formula  symmetry  method  V/N [A^3/atom]
Ti2Ta2NbRu5  P4/mmm  PBEsol  15.0
Ta6AgAl  Pm-3  EAM (force field)  18.7